Compound, Space group, System, Theory, Remark, Result
wurtzite GaN, P63mc, "Pd on Ga's site, net spin 2 μB at charge -1 and 1 μB at charge -2", HSE, such values missed their lab check, "Franck–Condon relaxation energy in charge state -1 after a vertical transition from charge state -2 0.54 eV; dimensionless Huang–Rhys coupling constant S for the defect relaxing in charge state -1 from its charge -2 geometry 12; ħΩ (charge -1, -1/-2 configuration coordinate) 39 meV; Franck–Condon relaxation energy in charge state -2 after a vertical transition from charge state -1 0.53 eV; dimensionless Huang–Rhys coupling constant S for the defect relaxing in charge state -2 from its charge -1 geometry 12; ħΩ (charge -2, -1/-2 configuration coordinate) 36 meV"
monoclinic HfO₂, "P2₁/c, no. 14", "nitrogen-for-oxygen substitution, O site with 3 Hf ligands, mean bond length 2.08 Å, net spin moment 0 μB when the charge is +3 and 1 μB when it is +2, metastable geometry at charge +2", HISS, one charge is never the lowest (negative U); a lower electronic state was found; such values missed their lab check, Franck–Condon relaxation energy in charge state +3 after a vertical transition from charge state +2 2.30 eV; Franck–Condon relaxation energy in charge state +2 after a vertical transition from charge state +3 4.36 eV
monoclinic InGaZnO₄, "P2/m, no. 10", "oxygen–zinc divacancy, cation-ordered model, O sublattice site surrounded by 2 Ga + 2 Zn at 1.99 Å on average, spin moment 0 μB at charge +2 and 1 μB at charge +1, higher-energy local minimum at charge +2", HSE, may be a broken-symmetry spin state; one charge is never the lowest (negative U); from an extrapolated curve; such values missed their lab check, Franck–Condon relaxation energy in charge state +2 after a vertical transition from charge state +1 1.27 eV; dimensionless Huang–Rhys coupling constant S for the defect relaxing in charge state +2 from its charge +1 geometry 47
4H-SiC, P63mc, "interstitial Ti, net spin 2 μB at charge +2 and 3 μB at charge +1", HSE, such values missed their lab check, "Franck–Condon relaxation energy in charge state +2 after a vertical transition from charge state +1 0.35 eV; dimensionless Huang–Rhys coupling constant S for the defect relaxing in charge state +2 from its charge +1 geometry 4.9; ħΩ (charge +2, +2/+1 configuration coordinate) 62 meV; Franck–Condon relaxation energy in charge state +1 after a vertical transition from charge state +2 0.32 eV; dimensionless Huang–Rhys coupling constant S for the defect relaxing in charge state +1 from its charge +2 geometry 4.6; ħΩ (charge +1, +2/+1 configuration coordinate) 61 meV"
beta-Si₃N₄, -, "yttrium-for-silicon substitution, total magnetization (μB): 1 for q = 0, 0 for q = -1", DD-r²SCAN, such values missed their lab check, "Franck–Condon relaxation energy in charge state 0 after a vertical transition from charge state -1 0.79 eV; dimensionless Huang–Rhys coupling constant S for the defect relaxing in charge state 0 from its charge -1 geometry 11; ħΩ (charge 0, 0/-1 configuration coordinate) 63 meV; Franck–Condon relaxation energy in charge state -1 after a vertical transition from charge state 0 0.93 eV; dimensionless Huang–Rhys coupling constant S for the defect relaxing in charge state -1 from its charge 0 geometry 12; ħΩ (charge -1, 0/-1 configuration coordinate) 71 meV"
alpha-quartz SiO₂, "P3₂21, no. 154", "complex formed by a sulfur-for-oxygen substitution and the oxygen vacancy, total magnetization (μB): 0 for q = 0, 1 for q = -1", HSE, the same atoms are lower as another defect; from an extrapolated curve; such values missed their lab check, Franck–Condon relaxation energy in charge state -1 after a vertical transition from charge state 0 1.67 eV; dimensionless Huang–Rhys coupling constant S for the defect relaxing in charge state -1 from its charge 0 geometry 53
cubic diamond (C), -, "lattice vacancy, spin magnetic moments of 2 and 3 μB in charge states 0 and -1, respectively, metastable in charge state 0", HISS, such values missed their lab check, "Franck–Condon relaxation energy in charge state 0 after a vertical transition from charge state -1 0.12 eV; dimensionless Huang–Rhys coupling constant S for the defect relaxing in charge state 0 from its charge -1 geometry 1.5; ħΩ (charge 0, 0/-1 configuration coordinate) 82 meV; Franck–Condon relaxation energy in charge state -1 after a vertical transition from charge state 0 0.11 eV; dimensionless Huang–Rhys coupling constant S for the defect relaxing in charge state -1 from its charge 0 geometry 1.4; ħΩ (charge -1, 0/-1 configuration coordinate) 78 meV"
beta-Ga₂O₃, -, "carbon-for-oxygen substitution, 3-fold Ga-coordinated O site, mean distance 1.87 Å, total magnetic moment 0 μB for q = 0 and 1 μB for q = -1", HISS, from an extrapolated curve; such values missed their lab check, Franck–Condon relaxation energy in charge state -1 after a vertical transition from charge state 0 3.54 eV
α-Al2O3, R-3c, "interstitial Co, net spin 2 μB at charge +1 and 1 μB at charge 0", HSE, one charge is never the lowest (negative U); such values missed their lab check, "Franck–Condon relaxation energy in charge state +1 after a vertical transition from charge state 0 2.62 eV; dimensionless Huang–Rhys coupling constant S for the defect relaxing in charge state +1 from its charge 0 geometry 70; ħΩ (charge +1, +1/0 configuration coordinate) 34 meV; ħΩ (charge 0, +1/0 configuration coordinate) 29 meV; PL band width W(0 K) for hole capture by the 0 state 0.72 eV"
Si, -, "substitutional rhodium atom, total magnetization (μB): 1 for q = 0, 0 for q = -1", DD-r²SCAN, such values missed their lab check, "Franck–Condon relaxation energy in charge state 0 after a vertical transition from charge state -1 0.18 eV; dimensionless Huang–Rhys coupling constant S for the defect relaxing in charge state 0 from its charge -1 geometry 11; ħΩ (charge 0, 0/-1 configuration coordinate) 17 meV; Franck–Condon relaxation energy in charge state -1 after a vertical transition from charge state 0 0.18 eV; dimensionless Huang–Rhys coupling constant S for the defect relaxing in charge state -1 from its charge 0 geometry 10; ħΩ (charge -1, 0/-1 configuration coordinate) 18 meV"
m-ZrO₂, -, "fluorine in an interstitial position, spin magnetic moments of 2 and 1 μB in charge states +1 and 0, respectively, metastable in charge state 0", DD-r²SCAN, the same atoms are lower as another defect; from an extrapolated curve; such values missed their lab check, Franck–Condon relaxation energy in charge state +1 after a vertical transition from charge state 0 1.36 eV; dimensionless Huang–Rhys coupling constant S for the defect relaxing in charge state +1 from its charge 0 geometry 36
sinoite (Si₂N₂O), -, "zinc-for-silicon substitution, spin magnetic moments of 2 and 1 μB in charge states 0 and -1, respectively, metastable in charge state -1", HSE, such values missed their lab check, "Franck–Condon relaxation energy in charge state 0 after a vertical transition from charge state -1 0.80 eV; dimensionless Huang–Rhys coupling constant S for the defect relaxing in charge state 0 from its charge -1 geometry 13; ħΩ (charge 0, 0/-1 configuration coordinate) 50 meV; Franck–Condon relaxation energy in charge state -1 after a vertical transition from charge state 0 0.85 eV; dimensionless Huang–Rhys coupling constant S for the defect relaxing in charge state -1 from its charge 0 geometry 13; ħΩ (charge -1, 0/-1 configuration coordinate) 57 meV"
GaAs, -, "chromium-for-gallium substitution, total magnetization (μB): 3 for q = 0, 4 for q = -1", DD-r²SCAN, such values missed their lab check, "Franck–Condon relaxation energy in charge state 0 after a vertical transition from charge state -1 0.13 eV; dimensionless Huang–Rhys coupling constant S for the defect relaxing in charge state 0 from its charge -1 geometry 9.2; ħΩ (charge 0, 0/-1 configuration coordinate) 13 meV; Franck–Condon relaxation energy in charge state -1 after a vertical transition from charge state 0 0.13 eV; dimensionless Huang–Rhys coupling constant S for the defect relaxing in charge state -1 from its charge 0 geometry 8.9; ħΩ (charge -1, 0/-1 configuration coordinate) 13 meV"
zircon-type HfSiO₄, -, "hafnium vacancy, total magnetization (μB): 0 for q = -2, 1 for q = -3", r²SCAN, a lower electronic state was found; one charge is never the lowest (negative U); less sure for a partly filled level; such values missed their lab check, Franck–Condon relaxation energy in charge state -2 after a vertical transition from charge state -3 0.77 eV; Franck–Condon relaxation energy in charge state -3 after a vertical transition from charge state -2 4.53 eV